Computed values

tetragonal SrTiO3 (space group I4/mcm), Na on Sr's site next to Na on Sr's site, charge -1, spin 1/2, about C1 symmetry by r²SCAN on HSE06 geometries (remark: this charge is never the stable one; some of the distortion may be the host's own) -> net spin on all the Na atoms 0.00 electrons, net spin on all the O atoms 1.10 electrons, net spin on all the Sr atoms -0.01 electrons, net spin on all the Ti atoms -0.09 electrons